Simulation summary

crystal & symmetry & case & method & result \\
\hline
BaFe$_{2}$F$_{8}$ (barium iron fluoride) & C2, #5 & point defect O$_\text{F}$ (site 2 of 4), 1 out of 24 & HSE06 & a 13.86 Å; cell length b 4.702 Å; length of lattice vector c 4.784 Å; mean dopant–nearest-neighbour distance 1.607 Å; atomic volume change ΔΩ/Ω$_{0}$ -0.633 % \\
Sr-Mg-Cu-Ga compound SrMgCu$_{2}$Ga$_{2}$ & P-3m1, #164 & (11-20) surface plane, 6.4 Å thick film & HSE06 & workfunction 3.8 eV \\